DFT results

[HSE06-D3(BJ)//r2SCAN+rVV10] slab of Si(111) whose top-layer atoms are each capped with one H, etch step (*Si)GeH3 + HF(g) + H2O(g) → *SiH + GeH3F(g) + H2O(g) (HF breaking the last Ge-Si back bond, with H2O as the proton's relay), 1.15 nm² cell (remark: its k-points omit Γ, so the gap may be too wide; the saddle covers only part of the step): theoretical gap between the highest occupied and lowest unoccupied levels of the thin slab at the TS, including surface states = 1.83 eV
[r2SCAN+rVV10//rev-vdW-DF2] reaction Ni(iPr-dad)2* → Ni(CH3CH(CH3)NCHCHNC(CH3)CH3)(iPr-dad)* + H* on Ni/Si-terminated NiSi(111), iPr-dad: 1,4-diisopropyl-1,4-diazabutadiene (remark: the same calculation in rev-vdW-DF2 missed its lab check): energy barrier for the surface reaction from the adsorbed initial state = 0.23 eV, energy of the activated complex relative to the reactant in the gas phase = -1.86 eV
[rev-vdW-DF2] elementary step SiH₂Cl₂* + * → SiHCl₂* + H* on Ni(111) (remark: this method missed its lab check; it probably has a faster way to split; no saddle, as the path falls straight to the products; a reactant or product has no intact minimum): highest energy on the proposed pathway, relative to the vapour-phase reactant = -1.67 eV
[ωB97M-V//ωB97X-D3(BJ)] gas-phase negative ion formation via e⁻ + HfH₃Cl → HfH₃ + Cl⁻ (remark: not checked against measurements): thermochemical reaction threshold ΔE(0 K) = 2.03 eV
[transition-state theory on r2SCAN+rVV10 with PBEsol's prefactor] lone Ru ad-atom on Rh(111) (remark: this method missed its lab check on barriers; functionals disagree on its spin; the slab's magnetism may be an artefact): single-path hopping rate in the most favorable direction at 25 °C = 1.2e+10 s⁻¹, single-path hopping rate in the most favorable direction at 100 °C = 3.5e+10 s⁻¹, single-path hopping rate in the most favorable direction at 250 °C = 1.2e+11 s⁻¹
[LAK on r2SCAN geometries] amorphous phase of In-Ga-Zn-O with 3:1:1 cation stoichiometry, In atom (bonded to 5 O and 1 H; to 6 O without the defect; 1.92 Å from the defect) at an O vacancy holding two H (charge 0; as two H on metals; the missing O was bonded to 3 In and 1 Ga; nearest metals Ga at 1.8 Å, In at 2.3 Å, In at 2.7 Å, In at 2.7 Å and In at 3.4 Å) (remark: such values missed their lab check, which had only other elements; a learned potential made the glass): QCC C_Q for In-115 = 173 MHz
[ωB97M-V//ωB97X-D3(BJ)] gas-phase dissociation Zn(iPr)2⁺ → Zn(iPr) + iPr⁺ (remark: not checked against measurements): D(0 K) = 2.10 eV
[transition-state theory on rev-vdW-DF2//r2SCAN+rVV10 (no better than guessing on published processes)] uncovered Cu(111) compared with a SiOCH surrogate, methylated amorphous SiO₂ carrying 2.8 Si-bound CH₃ and 1.4 OH per nm², initial uptake of SiH2I2 with no inhibitor, precursor at 10 Pa (remark: this method missed its lab check on sticking probabilities; first steps on ideal surfaces, not a film's selectivity; one patch of a glass that a learned potential made; the slab may have a lower form; this approach missed its lab check on selectivity; uptake on Cu(111) may be too high): log10 of the uptake rate ratio of Cu(111) to SiOCH at 250 °C = 10.0, log10 of the uptake rate ratio of Cu(111) to SiOCH at 400 °C = 9.0, log10 of the uptake rate ratio of Cu(111) to SiOCH at 550 °C = 8.4